With DFT (r2SCAN), we obtain for platinum in an interstitial position (Pt_i) in N1 Ta2 (space group P-31m) a Bader charge of Pt of -1.86 e, a magnetic moment of Pt of 0 μB, a relaxation volume of 22.4 Å³ and a shortest Pt-Ta distance of 2.38 Å.
With DFT (r2SCAN), we obtain for platinum diffusion via vacancies in Al1 Sc1 (space group Pm-3m) (on Sc's site, paired with a vacancy of Sc) a Bader charge of Pt (in the lowest state) of -3.32 e, a magnetic moment of Pt (in the lowest state) of 0 μB, a relaxation volume (in the lowest state) of -17.2 Å³, a shortest Pt-Al distance (in the lowest state) of 2.61 Å and a shortest Pt-Sc distance (in the lowest state) of 3.33 Å.
With r2SCAN on r2SCAN+rVV10 geometries, we obtain for a surface Pt atom (bonded to 9 Pt, and to Cl of the adsorbate; 0.1 Å above the adsorbate-free surface's top heavy atom) beside reacted ClF3 (split into ClF (on Pt) and 2 × F (on Pt)) on adsorbate-free Pt(111) (coverage 0.94 per nm²) (remark: other products may be lower) a Bader charge of Pt (ground state) of 0.09 e and a Bader charge of Pt (with the core hole, counting its charge) of 0.12 e.